{"compound": "free-standing (001) slab of monoclinic (P21/c) Hf0.5Zr0.5O2 with 6 cation layers", "system": "planes occupied alternately by Hf and Zr, each termination modified by 1 × (2 N instead of 3 O) in a 27 Å² cell", "method": "r²SCAN+rVV10", "remark": "not checked against measurements", "interlayer spacing between cation layers 1 and 2 (numbered from the surface with the higher vacuum level) [angstrom]": 2.509, "interlayer spacing between cation layers 2 and 3 (numbered from the surface with the higher vacuum level) [angstrom]": 2.613, "interlayer spacing between cation layers 3 and 4 (numbered from the surface with the higher vacuum level) [angstrom]": 2.626, "interlayer spacing between cation layers 4 and 5 (numbered from the surface with the higher vacuum level) [angstrom]": 2.613, "interlayer spacing between cation layers 5 and 6 (numbered from the surface with the higher vacuum level) [angstrom]": 2.421}
{"compound": "unsupported (111) nanosheet comprising 5 cationic layers of orthorhombic Pbcn-HfO2", "system": "indexed with a = 4.9 Å, b = 5.7 Å, c = 5.2 Å, 2 × (O → 2 F) per 48 Å² surface cell on each side", "method": "r²SCAN+rVV10", "remark": "not checked against measurements", "mean interplanar spacing of cation planes 1 and 2 over both film surfaces, indexed from each surface inwards [angstrom]": 3.041, "mean interplanar spacing of cation planes 2 and 3 over both film surfaces, indexed from each surface inwards [angstrom]": 3.029}
{"compound": "a free-standing (110) film of 6 cation layers cut from tetragonal (P42/nmc) ZrO2", "system": "indexed on a 3.6 × 3.6 × 5.2 Å cell, with 2 HF taken up on each face per 26 Å² cell", "method": "r²SCAN+rVV10", "remark": "not checked against measurements", "mean interplanar spacing of cation planes 1 and 2 over both film surfaces, indexed from each surface inwards [angstrom]": 2.549, "mean interplanar spacing of cation planes 2 and 3 over both film surfaces, indexed from each surface inwards [angstrom]": 2.537, "mean interplanar spacing of cation planes 3 and 4 over both film surfaces, indexed from each surface inwards [angstrom]": 2.543}
{"compound": "substrate-free film of 4 cation layers cut parallel to (100) from crystalline TiO2 of the α-PbO2 structure type (Pbcn)", "system": "Miller indices referred to a 4.5 × 5.5 × 4.9 Å cell, clean surface", "method": "r²SCAN+rVV10", "remark": "not checked against measurements", "mean interplanar spacing of cation planes 1 and 2 over both film surfaces, indexed from each surface inwards [angstrom]": 2.236, "mean interplanar spacing of cation planes 2 and 3 over both film surfaces, indexed from each surface inwards [angstrom]": 2.247}